Calculated properties

amorphous HfO2 with 6.7×10¹⁴ OH/cm², reaction [C6H6N]* + MoCl5 → Cl* + [C6H6N]MoCl4 at a full inhibitor layer of aniline (bound by aniline + OH* → C6H6N* + H2O; 4.2 per nm²), 1.19 nm² cell, gas at 10 Pa | transition-state theory on optB88-vdW//r2SCAN+rVV10 (remark: not checked against measurements; one patch of a glass that a learned potential made; the separated products may be too high; with estimated vibrations) | log10 of the desorption rate constant of the gaseous product in s⁻¹ at 400 °C 13.1
low-density a-InGaZnO4 (ρ = 5.53 g/cm³), O atom (bonded to 2 In and 1 Zn; 3.96 Å from the defect) at an O vacancy holding one H (charge -1; as H on metal; the missing O was bonded to 3 In and 1 Zn; nearest metals In at 1.7 Å, Zn at 2.0 Å, In at 2.5 Å, In at 2.7 Å and In at 2.8 Å) | r2SCAN (remark: such values missed their lab check; a learned potential made the glass; it may ionize in a larger cell; metals trap two of the electrons, and in HSE06 such forms are almost never as stable as charge +1) | electric quadrupole coupling constant C_Q of the O-17 nucleus 5.05 MHz | ηQ 0.33
amorphous SiO2 with 4.1 OH per nm², reaction O-H* + AlEt3 → O-AlEt2* + C2H6 (AlEt3 = triethylaluminium) at a full inhibitor layer of (dimethylamino)trimethylsilane (bound by SiMe3(NMe2) + H* → SiC3H9* + C2H7N; 2.8 per nm²), less one molecule per cell,, 1.45 nm² cell, gas at 10 Pa | transition-state theory on r2SCAN+rVV10 (remark: not checked against measurements; one patch of a glass that a learned potential made; the slab has a lower form; with estimated vibrations) | Arrhenius activation energy Ea with the adsorbed state as initial state, T = 250 °C 0.64 eV | log10 of the first-order pre-exponential factor for reaction of the adsorbed species in s⁻¹ at 250 °C 13.0 | log10[k(250 °C)/s⁻¹] for the adsorbed precursor state reacting 6.9 | log10(k_−1/s⁻¹) for the reverse step at 250 °C -11.4 | Arrhenius activation energy of the gaseous product's desorption step, 250 °C 0.19 eV | log10 of the pre-exponential factor for product desorption in s⁻¹ at 250 °C 14.6
4H-silicon carbide (P6_3mc), C on the Si site neighboring P incorporated on the Si sublattice, 4H polytype, charge +1, C1 symmetry, local vibrational mode: the 2nd highest of 7, mostly of atoms other than the defect's C and P, in a phonon gap | r2SCAN (remark: its lab check passed, but had no case like this) | Δω_harm (¹²C→¹³C at defect C) -0.8 cm-1
solid W(C4H6F3O)4O (C4H6F3O has SMILES CC(C)([O-])C(F)(F)F), molecular crystal, space group C2/c, 2 formula units per primitive cell | rev-vdW-DF2 (remark: this method missed its lab check on differences between like compounds; probably too high, as the crystal has no thermal expansion or disorder; a very soft mode may overstate the entropy and pressure) | entropy of sublimation at 298 K and 1 bar 237 J/(mol K)
HfZrO4 (Pc), vacancy of O next to a vacancy of O, polar orthorhombic phase, Hf and Zr in alternate (001) planes, charge -1, spin 1/2, on the O site with 2 Hf and 2 Zr at a mean 2.19 Å and the O site with 2 Hf and 2 Zr at a mean 2.19 Å, about C1 symmetry | r2SCAN on HSE06 geometries (remark: this charge is never the stable one) | total spin-up minus spin-down population of the Hf atoms 0.24 electrons | total spin-up minus spin-down population of the O atoms 0.26 electrons | total spin-up minus spin-down population of the Zr atoms 0.50 electrons
gas-phase reaction Y(NiPr2)3 → Y(NiPr2)2 + NiPr2 | PBE0-D3(BJ) | d(Y-N) to the leaving ligand in the reactant 2.190 Å | Wiberg-Mayer bond order to the leaving group (total) 0.79 | inverse compliance constant of the breaking bond 192 N/m | total Bader charge of the departing ligand in the reactant complex -0.71 e | De (frozen fragment geometries) 384 kJ mol⁻¹
clean (001) surface of silicon with 2×1 periodicity, reaction P(SiH3)3(g) → P(SiH3)2* + SiH3* (dissociative adsorption; the two halves go to the two atoms of one dimer) at whichever two nearby dimer atoms give the lowest path (bare Si and bare Si), 2.36 nm² cell | rev-vdW-DF2//r2SCAN+rVV10 (remark: not checked against measurements) | adsorption energy of the reactant before it reacts (negative values mean binding) -1.63 eV | reaction energy from separated reactants to product -2.47 eV | energy of the product at the best site found, relative to the separated reactants -2.67 eV
gallium nitride, Li incorporated on the Ga sublattice, charge 0, spin 1, about Cs symmetry, nucleus: Ga with 4 N at 1.89 to 1.97 Å, 3.86 Å from the atom with the most spin, mean of 2 alike | r2SCAN on HSE06 geometries (remark: the isotropic part lacks core polarization; in a test radical the isotropic part was over 25% off the all-electron value) | A_iso(⁶⁹Ga) -10.4 MHz | dipolar hyperfine coupling T(⁶⁹Ga) (A∥ = A_iso + 2T) 0.27 MHz
iodine adatom at the silicon-terminated (112) face of tetragonal WSi2 | RPBE//rev-vdW-DF2 (remark: the same calculation in rev-vdW-DF2 missed its lab check on binding energies) | free energy of adsorption with harmonic vibrational contributions at 200 °C and 10 Pa -1.36 eV | free energy of adsorption with harmonic vibrational contributions at 300 °C and 10 Pa -1.16 eV | free energy of adsorption with harmonic vibrational contributions at 400 °C and 10 Pa -0.95 eV
a shorted capacitor of polar (Pca21) HfO2 (001) between Nb-ended NbN(111) electrodes, 8 cation planes thick, rock-salt NbN strained to fit the film, abrupt single-domain model, polarization counted from cubic fluorite | TASK on r2SCAN+rVV10 geometries (remark: the same calculation in r2SCAN+rVV10 missed its lab check; includes any change in the interface's bonding) | change in electron barrier height on polarisation reversal (pointing away from the electrode minus towards it) -0.69 eV
amorphous Al2O3 with 7.2 OH per nm², (benzene)(1,3-cyclohexadiene)ruthenium adsorbed, 1.11 nm² cell | transition-state theory on ωB97M-V//r2SCAN+rVV10 (remark: not checked against measurements; includes a surface proton's move; one patch of a glass that a learned potential made; the slab has a lower form) | Arrhenius activation energy of molecular desorption at 250 °C 0.96 eV | log10 of the rate constant for non-dissociative desorption in s⁻¹ at 150 °C 6.1 | log10 of the rate constant for non-dissociative desorption in s⁻¹ at 250 °C 8.3 | log10 of the rate constant for non-dissociative desorption in s⁻¹ at 350 °C 9.8 | log10 of the rate constant for non-dissociative desorption in s⁻¹ at 450 °C 10.8